Simulation summary

LDA predicts that P42/nmc-phase HfO2 with 12.5% Y and 6.25% Ce cation substitution, compensated by vacancies on 3.12% of the O sites (zero pressure, one Hf26Y4Ce2O62 SQS) (remark: the same calculation in r2SCAN+rVV10 missed its lab check; the polar phase is strongly distorted; the tetragonal cell is distorted, and is tetragonal only on average) has an energy relative to the polar orthorhombic Pca2_1 phase of -7.4 meV per formula unit.

HSE06 gives t-HfO2 (space group P42/nmc) with 6.25% Si placed in adjacent cation planes in turn, the planes perpendicular to c of the polar phase (supercell of Hf30Si2O64, σij = 0 for all components) (remark: not checked against measurements; the tetragonal cell is distorted, and is tetragonal only on average; the cell is held, and may deform if free) a mean optical dielectric constant of 4.35.

ωB97M-V/SMD//B3LYP-D4 predicts that the aqueous wet-etch step in which NH3 breaks the Si-Cl bond of Si(SiH3)3-Cl (a cluster model for silicon previously etched with a halogen) (1 M etchant, 3 more waters treated explicitly, associative channel) (remark: this method missed its lab check; rough, as its top isn't a saddle) has an overall free-energy barrier ΔG‡ (25 °C, largest climb from the reactants or any earlier minimum) of 46.8 kJ/mol, a log₁₀(k_TST/s⁻¹) per bond (25 °C, [etchant] = 1 M) of 4.6 and a log k2 (Eyring, per bond, k2 in M⁻¹ s⁻¹, 25 °C, infinite dilution) of 4.6.

binary-encounter-Bethe (BEB) theory on Hartree-Fock orbitals with an ωB97M-V threshold predicts that gaseous CH2=CMeCOOMe (name: methyl methacrylate) (remark: not checked against measurements) has an electron-impact ionisation rate coefficient for Maxwellian electrons at kT = 2 eV of 1.9e-16 m³/s, an electron-impact ionisation rate coefficient for Maxwellian electrons at kT = 3 eV of 1.7e-15 m³/s, an electron-impact ionisation rate coefficient for Maxwellian electrons at kT = 5 eV of 1.3e-14 m³/s and an electron-impact ionisation rate coefficient for Maxwellian electrons at kT = 10 eV of 7.9e-14 m³/s.

RPA@PBEsol//r²SCAN+rVV10 predicts that SiMe3Cl adsorbed on dried amorphous SiO2, with strained, exposed Si and 1.4 free OH per nm² (adsorbed without dissociation, 0.69/nm²) (remark: not checked against measurements; one small patch, and a learned potential made the glass; the surface is metastable, as it has a lower form) has an energy of adsorption, negative when adsorption is favorable of -0.47 eV.

CCSD(T)//ωB97X-D3(BJ) gives the gas-phase ion-pair formation e⁻ + BMe(OH) → BMe⁺ + OH⁻ + e⁻ (remark: not checked against measurements) a thermochemical threshold at 0 K of 12.14 eV.

LDA on r²SCAN+rVV10 geometries predicts that a free-standing ZrO2 slab (parent phase: monoclinic P21/c, orientation: (111), cation layers: 8) (4 H2O adsorbed on each surface per 49 Å² cell) (remark: the same calculation in r2SCAN+rVV10 missed its lab check) has a specific surface energy (mean of both faces, relative to the crystal and free H2O at 0 K) of -0.5 J/m^2 and a ΔE_ads per H2O vs. the bare slab (exothermic if negative) of -1.566 eV.

r²SCAN+rVV10 predicts that a suspended 4-cation-layer-thick membrane cut parallel to the (101) plane of polar orthorhombic HfO2 (Pmn2_1) (indexed with a = 3.4 Å, b = 5.1 Å, c = 3.8 Å, no adsorbates, positive and negative faces defined by the polarization of the unrelaxed slab) (remark: not checked against measurements; the film left that phase as it relaxed, and what it became depends on the search) has an average net cation charge from Bader analysis in cation layer 1, counted from the face with positive bound charge of 2.59 e, an average net cation charge from Bader analysis in cation layer 2, counted from the face with positive bound charge of 2.65 e, an average net cation charge from Bader analysis in cation layer 3, counted from the face with positive bound charge of 2.65 e and an average net cation charge from Bader analysis in cation layer 4, counted from the face with positive bound charge of 2.59 e.

r²SCAN gives V_OH defect (one H inside an O vacancy) in a-In-Ga-Zn-O with In:Ga:Zn = 2:1:2 (remark: a learned potential made the glass; not checked against measurements) a SD over sites of the vacancy-filling reaction energy per H atom, H2 gas as source, charge 0 before and +1 after filling, EF = E_CBM of 0.23 eV and a SD over sites of the vacancy-filling reaction energy per H atom, H2 gas as source, charge +2 before and +1 after filling, EF = E_CBM of 0.54 eV.

RPBE at r²SCAN's lattice gives a Li atom occupying an Al lattice site paired with a H interstitial defect (Li_{Al}–H_{i}) in wurtzite AlN (space group P63mc, no. 186) (charge 0, Cs but nearly C3v symmetry, local vibrational mode: the only one, mainly a stretch of N-H) a harmonic wavenumber of 3506 cm^-1.

HSE06-D3(BJ)//r²SCAN+rVV10 with a CCSD(T) cluster correction gives the etch step (*Si)2SiF2 + HF(g) → (*Si)SiF3 + *SiH (HF breaking the Si-Si back bond; once the site has reacted with 1 HF) on H-terminated Si0.5Ge0.5(100)-(2×1) with one H per dimer atom (Si site with initial bond lengths Si–F 1.60 and 1.61 Å, Si–Si 2.34 and 2.35 Å, cleavage of the 2.35 Å bond, 1.22 nm² surface cell) (remark: not checked against measurements; one random arrangement of the alloy) an energy change on adsorption of the intact reactant (negative if bound) of -0.24 eV and a ΔE (separated reactants → product) of -1.27 eV.

PBEsol (partly with r²SCAN force constants) + T-matrix and Boltzmann transport gives a Cr atom occupying a Si lattice site (Cr_{Si}) in 3C-CSi (space group F-43m, no. 216) (defect charge +2, carrier-phonon scattering not included) (remark: the same calculation in r2SCAN missed its lab check on dopants that give free carriers; the defect's scattering is probably a little low; may not be converged in the phonon mesh; from a small supercell, whose images affect the defect strongly) a κ_lat(300 K) at a defect concentration of 1×10¹⁷ cm⁻³ of 482 W/mK, a κph (T = 300 K, n_def = 1 × 10¹⁸ cm⁻³) of 475 W/mK, a κph (T = 300 K, n_def = 1 × 10¹⁹ cm⁻³) of 422 W/mK, a lattice thermal conductivity κL (300 K, 1e20 defects/cm³) of 257 W/mK and a lattice thermal conductivity (LTC) with 1 × 10^21 defects/cm^3 at T = 300 K of 112 W/mK.

r²SCAN gives an O atom (bonded to 1 In and 3 Zn; 2.84 Å from the defect) at an O vacancy holding one H (charge +1; as H on metal; the missing O was bonded to 1 In, 1 Ga and 2 Zn; nearest metals Zn at 1.6 Å, In at 2.2 Å, Zn at 2.6 Å, Ga at 3.1 Å and In at 3.4 Å) in InGaZnO4 (amorphous, quench rate = 270 K/ps) (remark: not checked against measurements; a learned potential made the glass; includes a lasting rearrangement of the glass; without the cell's charged background, about 0.2 eV higher per unit of positive charge; with the core hole its sign may differ) an initial-state oxygen 1s core-electron binding energy minus its mean value in the film without defects of 0.19 eV and a defect-induced initial-state shift in the O 1s binding energy of the same atom of 0.24 eV.

RPBE//rev-vdW-DF2 gives SiOC(CH3)(CHC(CH3)(O)) adsorbed on Ni/Si-terminated NiSi(111) (remark: the same calculation in rev-vdW-DF2 missed its lab check; the surface itself rearranges) an E_form using CH4, H2O, SiH4 and H2 gases as references of 5.21 eV.

r²SCAN predicts that wurtzite-phase AlN in which arsenic occupies 4.17% of the anion positions (supercell of Al48N46As2, σij = 0 for all components) (remark: not checked against measurements) has a unit-cell edge length a of 3.144 Å and a unit-cell edge c of 5.033 Å.

DD-PBE0 gives the O-site F dopant in amorphous InGaZnO (In/Ga/Zn = 10/1/1) (where the host O had bonds of 1.84 Å to Ga and 2.04 and 2.14 Å to In, Fermi level at the bottom of the conduction band, with respect to 1/2 F2 and 1/2 O2) (remark: a learned potential made the glass; not checked against measurements; one site in one model; includes a lasting rearrangement of the glass) an E_form, charge state -1 of 0.28 eV.

RPBE//rev-vdW-DF2 predicts that HCN adsorbed on Co/Si-terminated CoSi2(110) (remark: the same calculation in rev-vdW-DF2 missed its lab check on binding energies) has a harmonic Gibbs free energy of adsorption at 10 Pa and 200 °C of 0.49 eV, a harmonic Gibbs free energy of adsorption at 10 Pa and 300 °C of 0.75 eV and a harmonic Gibbs free energy of adsorption at 10 Pa and 400 °C of 1.01 eV.

r²SCAN+rVV10//rev-vdW-DF2 gives the reaction 3 Ir(acac)3(g) + 7/2 H2(g) + 5 SiH4(g) → Ir3Si5(s) + 9 CH3CHCH2(g) + 9 CH2CO(g) + 9 H2O(g) (acac: acetylacetonate) (remark: this method missed its lab check, putting depositions too far uphill) a ZPE-uncorrected reaction energy (electronic energies only) of 3.00 eV, a ΔG_rxn (200 °C, each gas at 1 bar) of -10.24 eV, a ΔG_rxn (300 °C, each gas at 1 bar) of -13.07 eV and a ΔG_rxn (400 °C, each gas at 1 bar) of -15.85 eV.

PBEsol at r²SCAN's lattice gives substitutional O (O_{Si}) in c-Si (charge 0, C2v symmetry, local vibrational mode: the highest of 2, an asymmetric Si-O-Si stretch) a vibrational wavenumber in the harmonic approximation using a cell with 64 sites and a single k point of 796 cm^-1.

PBEsol ΔSCF on r²SCAN+rVV10 geometries gives a Mg atom (bonded to 3 C, and to 3 O of the surface) of intact adsorbed MgCp2 on bare α-Al2O3(0001) (coverage 0.73 per nm²) (remark: its lab check passed, but had no case like this; partly dissociated, with a bond stretched by over 18%; its calibration, in a metal, may not carry over) a Mg 2p3/2 BE (vs. E_vac of the adsorbate-free surface, one-point calibration to experiment) of 55.24 eV.

RPBE gives substitutional S on Si sites at the WSi2(110)/TiN(111) interface (tetragonal WSi2, Ti-terminated TiN) (area per solute 0.71 nm², supercell with 4:9 surface cells, rotation angle 0.2°, in-plane strains in TiN of 1.2% and 0.4%) (remark: the same calculation in r2SCAN missed its lab check; an idealized interface, with no sites tried inside the TiN; the conductor would break within itself first) a free-surface minus interface segregation energy per solute atom (Rice-Wang, negative = embrittling), with the solute on the TiN fracture surface of -2.93 eV.

HSE06 ΔSCF on r²SCAN+rVV10 geometries gives a C atom (in C2H6N; bonded to 3 H and N; one of 2 alike) of the adsorbed product of the step SiMe3(NMe2) → SiMe3* + NMe2* on bare β-Si3N4(0001) (coverage 0.67 per nm²) (remark: its lab check passed, but had no case like this; the surface is metastable, as it has a lower form; the product may have lower forms) a C 1s BE (vs. E_vac of the adsorbate-free surface, one-point calibration to experiment) of 290.78 eV.

r²SCAN-D4//ωB97X-D3(BJ) predicts that the electron-induced heterolytic cleavage SiO(OH)2 → Si(OH)2⁺ + O⁻ in the gas phase (remark: not checked against measurements) has a thermochemical threshold at 0 K of 13.18 eV.

ωB97M-V/SMD//B3LYP-D4 gives the aqueous cleavage of the Si-O bond of Si(OH)3-OCH3 (a cluster model of deposited SiO2) by HF2⁻ (1 M etchant, 3 more waters treated explicitly, associative channel) (remark: this method missed its lab check) a gas-phase electronic contribution to the activation free energy at 25 °C of -78.3 kJ/mol, a continuum solvation component of the Gibbs free energy barrier at 25 °C of 52.4 kJ/mol, a zero-point correction to the Gibbs free energy barrier at 25 °C of 18.3 kJ/mol, a thermal contribution to the activation enthalpy (excluding zero-point energy) at 25 °C of -8.3 kJ/mol and an entropic contribution (−TΔS‡) to the Gibbs free energy of activation at 25 °C of 70.3 kJ/mol.

rev-vdW-DF2 on r²SCAN+rVV10 geometries predicts that one Mn atom on free-standing monolayer h-BN with a single B vacancy (remark: not checked against measurements; leaving the opening costs more) has a ΔE‡ for passage through the sheet, relative to the landing site of 0.75 eV.

HSE06 on r²SCAN geometries gives an O atom (bonded to 3 Ga; 2.90 Å from the defect) at an O vacancy holding one H (charge +1; as H on metal; the missing O was bonded to 3 Ga; nearest metals Ga at 1.8 Å, Ga at 2.0 Å, Ga at 2.1 Å, Ga at 2.8 Å and Ga at 3.4 Å) in amorphous phase of In-Ga-Zn-O with 1:4:1 cation stoichiometry (remark: such values missed their lab check; a learned potential made the glass) a ¹⁷O quadrupole coupling constant (C_Q) of 6.35 MHz.

PBEsol ΔSCF on r²SCAN+rVV10 geometries gives a surface Ta atom (bonded to 5 N, and to N of the adsorbate; 0.5 Å below the adsorbate-free surface's top heavy atom) beside intact adsorbed pyridine on distorted cubic TaN(100) without adsorbates (at a coverage of 0.65/nm²) (remark: its lab check passed, but had no case like this; the thin slab distorts; the surface is metastable, as it has a lower form; the slab is probably too thin, so it may be 0.4 eV off) a Ta 4f7/2 CLS relative to the substrate component of -0.07 eV.

transition-state theory on r²SCAN+rVV10 gives MoO2Cl2 adsorbed on a full inhibitor layer of trimethoxy(phenyl)silane (bound by SiPh(OMe)3 → SiC9H13O3* + ½ H2; 1.3 per nm²), less one molecule per cell, on bare Mo(110) (1.54 nm² cell) (remark: not checked against measurements; with estimated vibrations) an Arrhenius activation energy Ea,des for desorption of the intact molecule, T = 400 °C of 5.37 eV, a log10 of the prefactor of molecular desorption in s⁻¹ at 400 °C of 18.2, a log10[k_des,mol (s⁻¹)] at 250 °C of -33.6, a log10[k_des,mol (s⁻¹)] at 400 °C of -22.0 and a log10[k_des,mol (s⁻¹)] at 550 °C of -14.7.

ωB97M(2)//PBE0-D3(BJ) gives the gas-phase reaction Si(nPr)(OMe)3 → SiH(OMe)3 + propene (remark: not checked against measurements) a ΔH_rxn at 298 K of 126.2 kJ/mol.

PBEsol on r²SCAN+rVV10 geometries predicts that a SrVO3/t-PbTiO3 (P4mm)/SrVO3 (001) junction with SrO-terminated electrodes at zero bias (short circuit) (TiO2-terminated film of 17 cation planes, cubic perovskite SrVO3 electrodes coherently strained to the film, sharp interfaces, monodomain) (remark: the same calculation in HSE06 missed its lab check; sensitive to spin; carriers spilled into the film in r2SCAN+rVV10, so barriers and fields reflect a pinned band edge, not the interface) has an n-type SBH (polarization away from the interface) of 0.68 eV, a Φn (P pointing toward the interface) of -0.49 eV, a hole barrier height for polarization directed away from the interface of 0.94 eV and a hole Schottky barrier height with polarization pointing toward the interface of 2.11 eV.

B3LYP-D4/C-PCM gives the second intermediate in the aqueous cleavage of the Ge-O bond of Ge(OH)2F-OSiH3 (a cluster model of SiGe's oxide) by F⁻ (3 further explicit waters, etchant at 1 mol/L, associative path; at this point: adduct) a length of the Ge–O bond to the leaving group of 1.844 Å.

PBEsol at r²SCAN's lattice predicts that Si on Hf's site next to a vacancy of Zr in HfZrO4 (space group Pc) (polar orthorhombic phase, Hf and Zr in alternate (001) planes, charge -4, C1 symmetry, local vibrational mode: the 2nd highest of 4, mainly a stretch of O-Si) (remark: its lab check passed, but had no case like this) has a harmonic wavenumber of 871 cm^-1.